Simulation summary

We ran PBE+SOC on trigonal C4Si2TaZr5 (#164) (on the lattice of TaTi5C4Si2) and found that its calculated band gap is 0.00 eV.
We ran PBE+U on orthorhombic Sr2TaVO7 (strontium tantalum vanadium oxide) (#63) and found that its ΔE_f is -3.15 eV atom⁻¹.
We ran PBEsol on tetragonal Sc3InGaN5 (scandium indium gallium nitride) (#107) and found that its average volume per atom is 11.2 Å^3/atom.
We ran HSE06 on tetragonal OPt (on the lattice of PdO) and found that its calculated lowest direct bandgap is 0.889 eV.
When monoclinic Hg5PbS3Se3 (#8) is calculated with PET-MAD-S 1.6+D3(BJ) (machine-learned potential), the min. optical phonon freq. at Γ (imag. as negative) is 10.43 cm^-1.
When hexagonal BCRe (#186) is calculated with PET-OMat-S (machine-learned potential), the K_0 is 365 GPa.
When TaNbAsP (Imm2) (+3% uniaxial strain along [100]) is calculated with PBEsol (remark: doubtful: the k-mesh, or the interpolation on it, may be too coarse), the DOS near E_F (about ±0.2 eV) is 0.161 states/eV per atom and the average electron speed at the Fermi level is 3.183 10⁵ m/s.
Experimentally, Ba0.5Sr0.5TiO3 (alloy, Pm-3m) has an optical gap of 3.05 eV (film, spin-coated at 5500 rpm on Si, annealed at 850 C, Tauc plot from reflectance). We ran HSEsol on cubic BaSrTi2O6 (barium strontium titanium oxide) (#225) and found that its calculated band gap is 3.22 eV.
We ran PBE on orthorhombic intermetallic Li4Sc5Cr2 (#55) and found that its average volume per atom is 20.5 Å^3/atom.
When orthorhombic CuSnO3 (copper tin oxide) (#29) is calculated with MACE-MPA-0 (machine-learned potential), the ΔE_f is -1.24 eV atom⁻¹.
When CoCuAl2 (P4/mmm) (+1.5% uniaxial strain along [001]) is calculated with MACE-MPA-0 (machine-learned potential), the average volume per atom is 12.3 Å^3/atom.
When monoclinic TaWN2 (tantalum tungsten nitride) (#8) (+1.6% biaxial strain in the (001) plane, other dimensions held) is calculated with r²SCAN, the DOS near E_F (about ±0.4 eV) is 0.402 states/eV per atom, the E(ε) − E(0) is 12.03 meV atom⁻¹ and the average in-plane stress (tensile positive) is 9.787 GPa.